When a-Hf-Si-Zr-O (cation ratio Hf:Si:Zr = 71:16:13) is calculated with r2SCAN meta-GGA (remark: a learned potential made the glass), the static dielectric constant is 15.0.
We ran r²SCAN+rVV10 on a-YScON (38.1 at.% Y, 3.3 at.% Sc, 51.6 at.% O and 7 at.% N) (remark: a learned potential made the glass) and found that its density is 4.951 g/cm³, its Young's modulus is 105 GPa, its mean coordination of the cations is 5.76, its mean bond length is 2.271 Å and its formation energy is -3.50 eV/atom.